{"formula": "an O vacancy near the interface of amorphous Al2O3 on amorphous SiO2", "case": "2.1 Å into the amorphous Al2O3 from interface 1, at a site bonded to 3 Al", "xc": "HISS", "remark": "one site in one model; a metastable level in HSE06; the same calculation in HSE06 missed its lab check", "+1/0 trap level above the valence band edge of amorphous Al2O3 [eV]": 4.20}